DFT-PBE gives Y2TaPO8 (space group Cm) (on the lattice of La2TaPO8) a calculated smallest direct gap of 3.334 eV.